First-principles data

formula & symmetry & case & theory & remark & isotropic component of the sulfur-33 hyperfine interaction [MHz] & b(³³S) [A∥ = a + 2b] [MHz] \\
\hline
α-quartz SiO$_{2}$ & - & Mg–S defect pair ($\mathrm{Mg_{Si}}$–$\mathrm{S_{O}}$), charge -1, spin 1/2, about C1 symmetry, nucleus: S with 1 Si at 2.08 Å and 1 Mg at 2.53 Å, part of the defect and with the most spin & DD-PBE0 on HSE06 geometries & the isotropic part lacks core polarization & 30.4 & 80.2 \\
monoclinic Ga$_{2}$O$_{3}$ & - & Li–S defect pair ($\mathrm{Li_{Ga}}$–$\mathrm{S_{O}}$), charge +1, spin 1/2, on the Ga site with 4 O at a mean 1.84 Å and the O site with 3 Ga at a mean 1.91 Å, about C1 symmetry, nucleus: S with 1 O at 1.59 Å, 1 Ga at 2.38 Å and 1 Li at 2.47 Å, part of the defect and with the most spin & PBEsol on HSE06 geometries & this charge is never the stable one; the isotropic part lacks core polarization & 26.3 & 63.3 \\
m-HfO$_{2}$ & - & S–vacancy defect pair ($\mathrm{S_{O}}$–$\mathrm{V_{O}}$), charge -1, spin 1/2, on the O site with 3 Hf at a mean 2.08 Å and the O site with 3 Hf at a mean 2.08 Å, about C1 symmetry, nucleus: S with 4 Hf at 2.37 to 3.03 Å and 1 O at 2.72 Å, part of the defect, 2.37 Å from the atom with the most spin & PBEsol on HSE06 geometries & this charge is never the stable one; the isotropic part lacks core polarization & -1.59 & 1.03 \\
4H-SiC & #186 & S–C defect pair ($\mathrm{S_{C}}$–$\mathrm{C_{i}}$), 4H polytype, charge +1, spin 1/2, on the hexagonal site of C, about C1 symmetry, nucleus: S with 4 Si at 2.14 to 2.20 Å, part of the defect, 2.68 Å from the atom with the most spin & r²SCAN on HSE06 geometries & the isotropic part lacks core polarization & 23.8 & 1.76 \\
wurtzite ZnO & #186 & S–vacancy defect pair ($\mathrm{S_{O}}$–$\mathrm{V_{Zn}}$), charge +1, spin 1/2, about C1 symmetry, nucleus: S with 1 O at 1.63 Å and 2 Zn at 2.42 to 2.69 Å, part of the defect and with the most spin & DD-PBE0 on HSE06 geometries & the isotropic part lacks core polarization & 97.8 & 50.9 \\
diamond-cubic Ge & - & S-vacancy complex ($\mathrm{S_{Ge}}$–$\mathrm{V_{Ge}}$), at the measured lattice, charge -1, spin 1/2, about Cs symmetry, nucleus: S with 3 Ge at 2.41 Å, part of the defect, 3.84 Å from the atom with the most spin & r²SCAN on HSE06 geometries & probably depends on the cell's size; sensitive to the k-mesh; the isotropic part lacks core polarization & 0.49 & 0.38 \\
HfZrO$_{4}$ & #7 & O-site S, polar orthorhombic phase, Hf and Zr in alternate (001) planes, charge +3, spin 1/2, on the O site with 2 Hf and 1 Zr at a mean 2.11 Å, about C1 symmetry, nucleus: S with 1 O at 1.64 Å, 1 Zr at 2.46 Å and 3 Hf at 2.51 to 3.03 Å, part of the defect and with the most spin & DD-PBE0 on HSE06 geometries & this charge is never the stable one; the isotropic part lacks core polarization & 111 & 47.1 \\
C & Fd-3m & N on C's site next to S on C's site, charge +2, spin 1/2, about C3v symmetry, nucleus: S with 3 C at 1.68 Å and 1 N at 1.98 Å, part of the defect, 1.98 Å from the atom with the most spin & PBEsol on HSE06 geometries & the isotropic part lacks core polarization & 208 & 41.1 \\